| Formula | System | Functional | Remark | Segregation energy at the most favorable site relative to the corresponding bulk NiAl site, negative if segregating [eV] |
|---|---|---|---|---|
| NiAl (CsCl-type) Σ9[11̄0](221) STGB with Mo on Ni sites | solute coverage 1.35 atoms/nm² | DFT (r2SCAN) | not checked against measurements; a lower structure may exist | -0.51 |